O7SeTe2 in Pmn2_1, #31 by r2SCAN+rVV10 -> formation energy -0.95 eV per atom
CaTe4Y2 in P2/m, #10, (110) facet by r²SCAN -> specific surface energy 0.46 J/m2
calcium pyrotantalate (Ca2Ta2O7) in Fd-3m, #227 by HSE -> theoretical minimum direct band gap 3.85 eV, crystal density 6.48 g/cc, E_compound − E_competing phases 14 meV per atom
MnO4Sc2 in Fd-3m, #227 by r²SCAN -> largest local moment 4.06 μB, magnetisation μ_0M 0.00 T, energy of the lowest non-ferromagnetic order relative to the ferromagnetic state -9 meV per magnetic atom
Ag5RhY6 in Cmmm, #65, (100) facet by r²SCAN -> r²SCAN adsorption energy of H2O -0.94 eV, r²SCAN adsorption energy of NH3 -1.02 eV, r²SCAN relative adsorption energy ΔΔE_ads(H2O − NH3) 0.078 eV
O5Sc6 in C2/m, #12 by r²SCAN -> average volume per atom 12.1 Å^3/atom
B2MoTi in Amm2, #38, (111) facet, slab: large by the study of adsorption in BEEF-vdW (on RPBE's structures) -> BEEF-vdW error estimate for E_ads(Cl) 0.17 eV
InKTe2 in I4/mcm, #140 by r2SCAN+rVV10 -> theoretical bandgap energy 1.31 eV
spinel CuRh2S4, (111) facet by r²SCAN -> specific surface energy 0.97 J/m2
BaNa2O6Si2 in P2_1, #4 by r2SCAN+rVV10 -> crystal density 3.67 g/cc, E_compound − E_competing phases 4 meV per atom, cohesive energy (E_coh) 5.72 eV per atom
HfHo3Rh4 in P4/mmm, #123 by r²SCAN -> average volume per atom 18.8 Å^3/atom
Cs2LiTbCl6 in Fm-3m by r²SCAN (remark: 4f levels left out) -> theoretical minimum direct band gap 5.53 eV